Mg3Cu2 (P4132), (100) surface; r²SCAN; work function: 3.7 eV
HfGa2Se4(01-16) surface (P3m1); r²SCAN (remark: may be polar); surface energy: 0.5 J/m2